DFT results

ordered In2Se0.5S2.5 (No. 8) / optB88-vdW (remark: doubtful: it includes the strain energy of another functional's geometry) / ΔE_f: -0.67 eV atom⁻¹